First-principles data

## Na6ZnGa2 [R-3m]
PBE results
lowest ω_opt(Γ) (< 0 if imaginary): 41.76 cm⁻¹

## NaAu2Cu2P4 [P-3m1]
PET-OMat-S (machine-learned potential) results
lowest ω_opt(Γ) (< 0 if imaginary): 18.57 cm⁻¹

## MnFeCo2Ni4 [Pmm2]
MACE-MPA-0 (machine-learned potential) results
lowest ω_opt(Γ) (< 0 if imaginary): 134.8 cm⁻¹

## CaO₄Zn₃ [Amm2]
PBE results
lowest ω_opt(Γ) (< 0 if imaginary): 54.39 cm⁻¹